Q: What does r2SCAN give for NaEuP$_{4}$O$_{12}$ (#14)?
A: The separation of the two highest valence bands in the VBM spin channel is 0.00 eV and the depth of the opposite-spin valence-band top below the VBM is 0.07 eV.

Task: estimate the r2SCAN result for K$_{2}$AgF$_{5}$ (#15).
Answer: separation of the two highest valence bands in the VBM spin channel 0.00 eV

Q: What does r2SCAN+U+rVV10 give for MgMn3Br8 (R-3m)?
A: The separation of the two highest valence bands in the VBM spin channel is 0.00 eV.

Q: What does r2SCAN+U give for PbZnNiO$_{4}$ (#74)?
A: The separation of the two highest valence bands in the VBM spin channel is 0.21 eV.

Q: What does r2SCAN give for Na$_{3}$Ca$_{2}$PuO$_{6}$ (#12)?
A: The separation of the two highest valence bands in the VBM spin channel is 0.00 eV.

Task: estimate the r2SCAN result for europium thiosilicate (#4).
Answer: separation of the two highest valence bands in the VBM spin channel 0.00 eV and depth of the opposite-spin valence-band top below the VBM 2.58 eV

Q: What does r2SCAN+U give for VOF2 (P21/c)?
A: The separation of the two highest valence bands in the VBM spin channel is 0.00 eV.

Task: estimate the r2SCAN+U result for SrCrO3 (P4/mbm).
Answer: separation of the two highest valence bands in the VBM spin channel 0.00 eV

Q: What does r2SCAN give for BaCuO2(O2) (P-1)?
A: The separation of the two highest valence bands in the VBM spin channel is 0.12 eV.

Task: estimate the r2SCAN+rVV10 result for AgCmTe$_{2}$ (#113).
Answer: separation of the two highest valence bands in the VBM spin channel 0.05 eV

Task: estimate the r2SCAN result for CaMnOS (#36).
Answer: separation of the two highest valence bands in the VBM spin channel 0.00 eV

Q: What does r2SCAN+U give for Bi$_{6}$VO$_{8}$(PO$_{4}$)$_{2}$ (#5)?
A: The separation of the two highest valence bands in the VBM spin channel is 0.61 eV.

Q: What does r2SCAN+U give for Li4Ni5O10 (P-1)?
A: The separation of the two highest valence bands in the VBM spin channel is 0.03 eV.

Task: estimate the r2SCAN+U result for Na$_{2}$MgNiF$_{6}$ (#14).
Answer: separation of the two highest valence bands in the VBM spin channel 0.00 eV

Q: What does r2SCAN+U give for Sr3FeScO6 (R-3c)?
A: The separation of the two highest valence bands in the VBM spin channel is 0.00 eV.

Task: estimate the r2SCAN+U result for CdCoPu2O8 (Cmmm).
Answer: separation of the two highest valence bands in the VBM spin channel 0.23 eV

Q: What does r2SCAN+U give for Sr$_{3}$Sn$_{2}$VO$_{9}$ (#12)?
A: The separation of the two highest valence bands in the VBM spin channel is 1.03 eV.

Q: What does r2SCAN give for Cu$_{2}$MnTiS$_{4}$ (#121)?
A: The separation of the two highest valence bands in the VBM spin channel is 0.00 eV.

Task: estimate the r2SCAN+rVV10 result for Na$_{3}$La$_{2}$PuTe$_{6}$ (#12).
Answer: separation of the two highest valence bands in the VBM spin channel 0.03 eV

Task: estimate the r2SCAN+rVV10 result for LiTl$_{3}$Pu$_{2}$S$_{6}$ (#12).
Answer: separation of the two highest valence bands in the VBM spin channel 0.24 eV

Task: estimate the r2SCAN+U+rVV10 result for cesium hexachlorotungstate(V) (#148).
Answer: separation of the two highest valence bands in the VBM spin channel 0.89 eV

Task: estimate the r2SCAN result for BaOsTeO$_{6}$ (#149).
Answer: separation of the two highest valence bands in the VBM spin channel 0.70 eV

Task: estimate the r2SCAN+U result for Na$_{3}$CoO$_{4}$ (#42).
Answer: separation of the two highest valence bands in the VBM spin channel 0.02 eV

Q: What does r2SCAN give for CoCu2S4Si (No. 31)?
A: The separation of the two highest valence bands in the VBM spin channel is 0.20 eV.

Q: What does r2SCAN+U+rVV10 give for KAgMnI4 (I-4)?
A: The separation of the two highest valence bands in the VBM spin channel is 0.15 eV.

Q: What does r2SCAN+U give for NaCoRuCl$_{6}$ (#5)?
A: The separation of the two highest valence bands in the VBM spin channel is 0.08 eV.

Task: estimate the r2SCAN result for Cs$_{2}$Cu$_{3}$TiF$_{12}$ (#14).
Answer: separation of the two highest valence bands in the VBM spin channel 0.00 eV

Q: What does r2SCAN give for Y$_{6}$IrO$_{12}$ (#148)?
A: The separation of the two highest valence bands in the VBM spin channel is 0.03 eV.

Task: estimate the r2SCAN result for Y$_{2}$Cu$_{2}$O$_{5}$ (#33).
Answer: separation of the two highest valence bands in the VBM spin channel 0.00 eV

Task: estimate the r2SCAN result for PdCrO$_{4}$ (#65).
Answer: separation of the two highest valence bands in the VBM spin channel 0.62 eV

Q: What does r2SCAN give for CsPuSnF$_{6}$ (#1)?
A: The separation of the two highest valence bands in the VBM spin channel is 0.16 eV and the depth of the opposite-spin valence-band top below the VBM is 2.53 eV.

Q: What does r2SCAN give for Ti$_{2}$VSe$_{4}$ (#12)?
A: The separation of the two highest valence bands in the VBM spin channel is 0.01 eV.